DFT results

Q: What does r²SCAN with spin–orbit coupling give for tetragonal V5Fe4P4 in I4/m, tetragonal?
A: The orbital moments (spins along c, Fe) is 0.052 μB and the orbital moments (spins along a, Fe) is 0.048 μB.

Task: estimate the r2SCAN result for amorphous Sc0.7Si0.3O1.65 deposited on InGaAs2 (remark: a learned potential made the glass; this method failed its lab check).
Answer: insulator density 3.206 g/cm³ and insulator's optical permittivity 3.405

Q: What does r2SCAN give for tetragonal IrAuZn2 in I4/mmm, tetragonal?
A: The quadrupole coupling size (Au) is 306 MHz and the highest NQR line (Au) is 153 MHz.

Task: estimate the r2SCAN result for triclinic PtAu2In4 in P-1, triclinic.
Answer: field gradient Vzz (Pt) -15.9 ×10²¹ V/m², field gradient's asymmetry (Pt) 0.55, field gradient Vzz (Au) -27.1 ×10²¹ V/m², field gradient's asymmetry (Au) 0.05, quadrupole coupling size (Au) 359 MHz and highest NQR line (Au) 179 MHz